Formula & Space group & Case & Functional & Remark & Result \\
\hline
TaNbMo$_{2}$ & Pmmm & shear strain of +1.5% between the [010] and [001] directions & DFT-PBE & - & mean density of states in a window of roughly ±0.2 eV centred on E$_{F}$ 0.641 states/eV per atom; Fermi-surface average of v$_{F}$ 6.906 10⁵ m/s; ΔE vs. the undeformed cell 1.209 meV atom⁻¹; τ 1.556 GPa \\
Co$_{3}$Mn & Pm$\bar{3}$m & biaxially strained by +1% in the (001) plane, cell otherwise fixed & DFT-PBE & doubtful & mean density of states in a window of roughly ±0.2 eV centred on E$_{F}$ 2.109 states/eV per atom; Fermi-surface average of v$_{F}$ 2.018 10⁵ m/s; ΔE vs. the undeformed cell 3.847 meV atom⁻¹; half-trace of the in-plane stress tensor (compression negative) 5.667 GPa \\
PtSi & Pm-3m & - & DFT-PBE & - & mean density of states in a window of roughly ±0.2 eV centred on E$_{F}$ 0.353 states/eV per atom; Fermi-surface average of v$_{F}$ 9.228 10⁵ m/s; energy difference ΔE with respect to the Pnma phase 457.8 meV atom⁻¹ \\
InGaSb$_{2}$ & P3m1 & - & r2SCAN+rVV10 & doubtful & mean density of states in a window of roughly ±0.2 eV centred on E$_{F}$ 0.013 states/eV per atom \\